| Compound | Symmetry | Theory | Remark | Theoretical band gap [eV] |
|---|---|---|---|---|
| monoclinic AgIBr₂ | #12 | DFT (LDA) | doubtful: the gap is so narrow that the bands may be crossed or inverted | 0.11 |